Formula  Space group  Case  Theory  Surface formation energy [J/m²]
SiI₄  #121  (211)-oriented surface  r2SCAN  0.0
ScCuSn  F-43m  (100) surface  r2SCAN  1.5